Q: What does RPBE at r²SCAN's lattice give for the point defect N_Si in diamond cubic silicon (C3v-symmetric defect, net charge -1)?
A: The mean bond length d_N–Si from the defect N to its 3 nearest Si atoms (64-atom host supercell, 1×1×1 k-mesh) is 1.851 Å.